First-principles data

* a free-standing (-111) film of 6 cation layers cut from monoclinic (P21/c) ZrO2, bare, doped with 1 Al for Zr and 1 F for O per 44 Å² cell, dopants in the middle layers: r2SCAN+rVV10 (remark: not checked against measurements) min. Al–F dist. 1.90 Å, average change in the vectors between bonded atoms far from any dopant 0.04 Å